Task: estimate the DFT (PBEsol) result for Cr2O3 (R-3c).
Answer: total magnetic moment per atom 0.00 μB per atom

Q: What does r2SCAN meta-GGA give for the yttrium magnesium nitride YMg3N3 (R-3, rhombohedral)?
A: The total magnetic moment per atom is 0.00 μB per atom.

Task: estimate the r2SCAN meta-GGA result for the barium scandium fluoride BaScF (I4/mmm, tetragonal).
Answer: total magnetic moment per atom 0.01 μB per atom

Q: What does r2SCAN+rVV10 give for In2HfGeTe6 (P-3, trigonal)?
A: The total magnetic moment per atom is 0.00 μB per atom.

Q: What does r2SCAN meta-GGA give for PdHfF6 (R-3)?
A: The total magnetic moment per atom is 0.00 μB per atom.

Task: estimate the r2SCAN meta-GGA result for the manganese iridium germanide MnIr4Ge (P-3m1, trigonal).
Answer: total magnetic moment per atom 0.00 μB per atom

Task: estimate the r2SCAN meta-GGA result for Fe3N3H2 (P-1, triclinic).
Answer: total magnetic moment per atom 0.00 μB per atom

Q: What does r2SCAN+rVV10 give for the palladium scandium aluminum telluride PdScAlTe5 (P-1, triclinic)?
A: The total magnetic moment per atom is 0.00 μB per atom.

Task: estimate the r2SCAN+U result for FePO4 (I41/amd).
Answer: total magnetic moment per atom 0.00 μB per atom

Q: What does r2SCAN meta-GGA give for intermetallic MoCo3Ni3 (R3, rhombohedral)?
A: The total magnetic moment per atom is 0.90 μB per atom.

Q: What does r2SCAN meta-GGA give for the tantalum carbide Ta5C3 (P2/m, monoclinic)?
A: The total magnetic moment per atom is 0.00 μB per atom.

Task: estimate the r2SCAN meta-GGA result for Fe4Os3Ir9 (Pm-3n).
Answer: total magnetic moment per atom 0.00 μB per atom

Q: What does r2SCAN+rVV10 give for zinc-blende MgTe?
A: The total magnetic moment per atom is 0.00 μB per atom.

Q: What does r2SCAN+rVV10 give for the niobium vanadium selenide NbVSe4 (P-6m2, hexagonal)?
A: The total magnetic moment per atom is 0.31 μB per atom.

Task: estimate the r2SCAN meta-GGA result for the rubidium lithium carbide RbLiC2 (P4/nmm, tetragonal).
Answer: total magnetic moment per atom 0.00 μB per atom

Q: What does r2SCAN meta-GGA give for the scandium aluminum nitride Sc3AlN4 (P3m1, trigonal) (remark: the magnetic order is undecided)?
A: The total magnetic moment per atom is 0.01 μB per atom.

Q: What does r2SCAN+U give for brownmillerite Sr2Fe2O5 (Ima2, orthorhombic)?
A: The total magnetic moment per atom is 0.00 μB per atom.

Q: What does r2SCAN+U give for AlV(BO3)2 (R-3, rhombohedral) (remark: the magnetic order is undecided)?
A: The total magnetic moment per atom is 0.20 μB per atom.

Task: estimate the r2SCAN meta-GGA result for the nickel rhodium arsenide NiRhAs (P4/nmm, tetragonal).
Answer: total magnetic moment per atom 0.00 μB per atom

Q: What does r2SCAN meta-GGA give for HgCrO4 (P21/c)?
A: The total magnetic moment per atom is 0.00 μB per atom.

Q: What does r2SCAN+rVV10 give for the copper cobalt indium selenide CuCoIn2Se5 (P1, triclinic) (remark: the magnetic order is undecided)?
A: The total magnetic moment per atom is 0.03 μB per atom.

Task: estimate the r2SCAN+U result for NiSO4 (Cmcm, orthorhombic).
Answer: total magnetic moment per atom 0.00 μB per atom

Q: What does r2SCAN+rVV10 give for CoSi2Bi (P4/nmm, tetragonal)?
A: The total magnetic moment per atom is 0.00 μB per atom.

Task: estimate the r2SCAN meta-GGA result for the yttrium aluminum nitride YAl3N4 (Cmc2_1, orthorhombic).
Answer: total magnetic moment per atom 0.00 μB per atom

Q: What does r2SCAN+U give for Be2V(PO4)2 (P21/c)?
A: The total magnetic moment per atom is 0.00 μB per atom.

Task: estimate the LAK result for ZnSi3P2 (I-4, tetragonal).
Answer: total magnetic moment per atom 0.00 μB per atom

Task: estimate the r2SCAN+rVV10 result for the copper gallium phosphide Cu3Ga2P4 (Amm2, orthorhombic).
Answer: total magnetic moment per atom 0.00 μB per atom

Q: What does DFT (PBEsol) give for TiNb2Co4Zn (P4/mmm)?
A: The total magnetic moment per atom is 0.46 μB per atom.

Task: estimate the r2SCAN meta-GGA result for ZrGe2N4 (Pm, monoclinic).
Answer: total magnetic moment per atom 0.00 μB per atom

Task: estimate the HSE06 hybrid DFT result for the lanthanum technetium oxide La2TcO5 (P2_1/c, monoclinic).
Answer: total magnetic moment per atom 0.00 μB per atom

Task: estimate the r2SCAN meta-GGA result for the strontium niobium tungsten oxide SrNbWO6 (P2_1/c, monoclinic).
Answer: total magnetic moment per atom 0.00 μB per atom

Q: What does r2SCAN meta-GGA give for intermetallic MnPd2Al6 (I4/mmm, tetragonal) (remark: the magnetic order is undecided)?
A: The total magnetic moment per atom is 0.00 μB per atom.